First-principles data

Within scalar-relativistic CCSD(T), an isolated pair of neutral Ge and Ba atoms (lowest electronic state found, relative to the separate atoms) (remark: not checked against measurements) is found to have a pair interaction energy at an interatomic distance of 0.4 Å of 4927.0 eV, a pair interaction energy at an interatomic distance of 0.45 Å of 3463.0 eV, a pair interaction energy at an interatomic distance of 0.5 Å of 2515.5 eV, a pair interaction energy at an interatomic distance of 0.6 Å of 1426.4 eV, a pair interaction energy at an interatomic distance of 0.7 Å of 854.1 eV and a pair interaction energy at an interatomic distance of 0.8 Å of 516.8 eV.
a system of two uncharged Rh atoms in free space (lowest state found, E(AB) − E(A) − E(B)) was studied in scalar-relativistic LDA (remark: not checked against measurements), where its pair interaction energy at an interatomic distance of 0.35 Å equals 8079.6 eV, its pair interaction energy at an interatomic distance of 0.4 Å equals 5535.1 eV, its pair interaction energy at an interatomic distance of 0.45 Å equals 3929.1 eV, its pair interaction energy at an interatomic distance of 0.5 Å equals 2887.7 eV, its pair interaction energy at an interatomic distance of 0.6 Å equals 1643.9 eV and its pair interaction energy at an interatomic distance of 0.7 Å equals 951.4 eV.
an isolated system of one neutral sodium atom and one neutral copper atom (lowest state found, E(AB) − E(A) − E(B)) was studied in scalar-relativistic CCSD(T) (remark: not checked against measurements), where its pair interaction energy at an interatomic distance of 1.8 Å equals 0.261 eV, its pair interaction energy at an interatomic distance of 2 Å equals -0.835 eV and its pair interaction energy at an interatomic distance of 2.2 Å equals -1.366 eV.
an isolated system of one neutral cadmium atom and one neutral barium atom (lowest state found, E(AB) − E(A) − E(B)) was studied in scalar-relativistic CCSD(T) (remark: not checked against measurements; less sure, as one determinant describes the pair poorly), where its pair interaction energy at an interatomic distance of 0.6 Å equals 2017.2 eV, its pair interaction energy at an interatomic distance of 3.25 Å equals 0.333 eV and its pair interaction energy at an interatomic distance of 3.5 Å equals 0.133 eV.
an isolated pair of neutral Cu and Re atoms (lowest electronic state found, relative to the separate atoms) was studied in scalar-relativistic MP2 (remark: not checked against measurements; lacks spin-orbit coupling, which matters here; less sure, as one determinant describes the pair poorly), where its pair interaction energy at an interatomic distance of 1 Å equals 152.1 eV, its pair interaction energy at an interatomic distance of 1.1 Å equals 93.48 eV, its pair interaction energy at an interatomic distance of 1.2 Å equals 57.85 eV and its pair interaction energy at an interatomic distance of 1.5 Å equals 14.73 eV.
Within scalar-relativistic r2SCAN, an isolated system of one neutral helium atom and one neutral arsenic atom (lowest state found, E(AB) − E(A) − E(B)) (remark: not checked against measurements) is found to have a pair interaction energy at an interatomic distance of 0.07 Å of 8024.1 eV, a pair interaction energy at an interatomic distance of 0.1 Å of 4704.6 eV, a pair interaction energy at an interatomic distance of 0.125 Å of 3282.9 eV, a pair interaction energy at an interatomic distance of 0.15 Å of 2391.3 eV, a pair interaction energy at an interatomic distance of 0.2 Å of 1368.6 eV and a pair interaction energy at an interatomic distance of 0.25 Å of 843.4 eV.
an isolated system of one neutral argon atom and one neutral osmium atom (lowest state found, E(AB) − E(A) − E(B)) was studied in scalar-relativistic MP2 (remark: not checked against measurements), where its pair interaction energy at an interatomic distance of 0.5 Å equals 1851.4 eV, its pair interaction energy at an interatomic distance of 0.6 Å equals 1025.4 eV, its pair interaction energy at an interatomic distance of 0.7 Å equals 604.3 eV, its pair interaction energy at an interatomic distance of 0.8 Å equals 364.0 eV and its pair interaction energy at an interatomic distance of 0.9 Å equals 222.7 eV.
Within scalar-relativistic ωB97M-V, an isolated pair of neutral I and Bi atoms (lowest electronic state found, relative to the separate atoms) (remark: not checked against measurements; lacks spin-orbit coupling, which matters here) is found to have a pair interaction energy at an interatomic distance of 1.2 Å of 169.0 eV, a pair interaction energy at an interatomic distance of 1.3 Å of 113.7 eV, a pair interaction energy at an interatomic distance of 1.4 Å of 77.45 eV, a pair interaction energy at an interatomic distance of 1.5 Å of 53.04 eV, a pair interaction energy at an interatomic distance of 1.6 Å of 36.20 eV and a pair interaction energy at an interatomic distance of 1.8 Å of 16.06 eV.
Within scalar-relativistic CCSD(T), a system of two uncharged F atoms in free space (lowest state found, E(AB) − E(A) − E(B)) (remark: not checked against measurements) is found to have a pair interaction energy at an interatomic distance of 0.3 Å of 862.2 eV, a pair interaction energy at an interatomic distance of 0.35 Å of 597.4 eV, a pair interaction energy at an interatomic distance of 0.4 Å of 418.8 eV, a pair interaction energy at an interatomic distance of 0.5 Å of 211.8 eV, a pair interaction energy at an interatomic distance of 0.6 Å of 109.9 eV and a pair interaction energy at an interatomic distance of 0.7 Å of 56.76 eV.
Within scalar-relativistic r2SCAN, an isolated system of one neutral rhodium atom and one neutral thallium atom (lowest state found, E(AB) − E(A) − E(B)) (remark: not checked against measurements; lacks spin-orbit coupling, which matters here) is found to have a pair interaction energy at an interatomic distance of 1.1 Å of 192.2 eV, a pair interaction energy at an interatomic distance of 1.2 Å of 125.3 eV, a pair interaction energy at an interatomic distance of 1.3 Å of 81.79 eV, a pair interaction energy at an interatomic distance of 1.4 Å of 52.85 eV, a pair interaction energy at an interatomic distance of 1.5 Å of 33.68 eV and a pair interaction energy at an interatomic distance of 1.6 Å of 20.97 eV.
Within scalar-relativistic LDA, an isolated system of one neutral nitrogen atom and one neutral rhenium atom (lowest state found, E(AB) − E(A) − E(B)) (remark: not checked against measurements; lacks spin-orbit coupling, which matters here) is found to have a pair interaction energy at an interatomic distance of 1.4 Å of -5.077 eV and a pair interaction energy at an interatomic distance of 1.5 Å of -6.984 eV.
an isolated system of one neutral silver atom and one neutral cadmium atom (lowest state found, E(AB) − E(A) − E(B)) was studied in scalar-relativistic r2SCAN (remark: not checked against measurements), where its pair interaction energy at an interatomic distance of 2.4 Å equals -0.378 eV and its pair interaction energy at an interatomic distance of 2.6 Å equals -0.591 eV.